| Formula | Space group | System | Method | Median mean free path of heat-carrying phonons [nm] | κ-weighted median phonon speed [km s⁻¹] | τ_median of heat-conducting phonons [ps] |
|---|---|---|---|---|---|---|
| CeMn(AsO4)2 | I-4m2 | at 300 K | r2SCAN+U | 10 | 2.6 | 2.8 |
| SnTeSe4 | P2/m | at 300 K | r2SCAN+rVV10 | 36 | 1.8 | 16 |
| Mn1 Pt1 Se4 | C2/m, #12 | at 300 K | r2SCAN+rVV10 | 55 | 2.1 | 23 |
| As2 Ca2 Mn1 | Ibam, #72 | at 600 K | r2SCAN meta-GGA | 15 | 2.6 | 5.0 |
| Ba1 La2 Mn1 Se5 | I4/mcm, #140 | at 300 K | r2SCAN+rVV10 | 13 | 1.9 | 6.4 |
| Ho1 O4 V1 | I4_1/a, #88 | at 600 K | r2SCAN meta-GGA | 15 | 2.9 | 4.2 |
| Ba1 Cl1 O2 Sb1 | Cmcm, #63 | at 600 K | r2SCAN meta-GGA | 7.6 | 2.3 | 4.2 |
| Ba2CuTaO6 | Fm-3m | at 600 K | r2SCAN meta-GGA | 15 | 2.9 | 4.7 |
| Cu1 Mn2 O8 P2 | P-1, #2 | at 300 K | r2SCAN+U | 40 | 2.8 | 11 |
| As1 Bi1 Cu2 O6 | Pnma, #62 | at 600 K | r2SCAN meta-GGA | 4.5 | 1.9 | 2.7 |
| O7 Pt2 Sc2 | Fd-3m, #227 | at 300 K | r2SCAN meta-GGA | 210 | 3.8 | 35 |
| Ce1 Hf3 O8 | P-1, #2 | at 300 K | r2SCAN meta-GGA | 13 | 2.5 | 5.3 |
| Bi1 Hf1 Rh1 | F-43m, #216 | at 300 K | r2SCAN meta-GGA | 52 | 2.1 | 19 |
| F11 La1 Zr2 | Ibam, #72 | at 300 K | r2SCAN meta-GGA | 1.1 | 1.8 | 0.70 |
| ordered NiGe0.125Si0.875 | P-1, #2 | at 600 K | r2SCAN meta-GGA | 18 | 3.8 | 4.6 |
| Ge2 Ni1 | Cmce, #64 | at 300 K | r2SCAN meta-GGA | 19 | 2.5 | 5.5 |
| Ba2 C2 F3 Gd1 O6 | Pbcn, #60 | at 600 K | r2SCAN meta-GGA | 9.0 | 2.2 | 4.0 |
| Br6 O1 Sr4 | P6_3mc, #186 | at 300 K | r2SCAN+rVV10 | 14 | 1.7 | 7.6 |
| Cr2 N1 | P-31m, #162 | at 600 K | r2SCAN meta-GGA | 28 | 3.9 | 7.4 |
| keutschite (AgCu2AsS4) | - | at 300 K | r2SCAN meta-GGA | 17 | 1.8 | 9.1 |
| Ge1 In2 N4 Zn1 | I-42m, #121 | at 300 K | r2SCAN meta-GGA | 210 | 3.2 | 56 |
| Mg2ZnTe3 | Cc | at 300 K | r2SCAN+rVV10 | 240 | 2.0 | 120 |
| Cr1 Fe1 O3 | R-3, #148 | at 600 K | r2SCAN+U | 25 | 4.2 | 5.1 |
| As2 Ba2 Zn1 | Cmc2_1, #36 | at 600 K | r2SCAN+rVV10 | 7.6 | 1.5 | 4.9 |
| diamond-cubic Ge | Fd-3m | at 600 K | r2SCAN meta-GGA | 120 | 2.8 | 41 |
| BaTa2O6 | P-31m | at 600 K | r2SCAN meta-GGA | 4.8 | 2.2 | 2.5 |
| Cl2 Yb1 | Pbca, #61 | at 300 K | r2SCAN meta-GGA | 20 | 1.7 | 12 |
| GaCrSnO6 | P42nm | at 600 K | r2SCAN+U | 4.6 | 3.6 | 1.5 |
| Li6 N4 W1 | P4_2/nmc, #137 | at 600 K | r2SCAN meta-GGA | 19 | 3.8 | 5.2 |
| O6 Pt1 Sb1 Sr1 | P312, #149 | at 600 K | r2SCAN meta-GGA | 14 | 2.3 | 5.8 |
| BaMn2P2 | I4/mmm | at 300 K | r2SCAN meta-GGA | 23 | 2.2 | 12 |
| Cu2 Se1 Sn1 Te3 Zn1 | Cm, #8 | at 300 K | r2SCAN+rVV10 | 140 | 1.9 | 60 |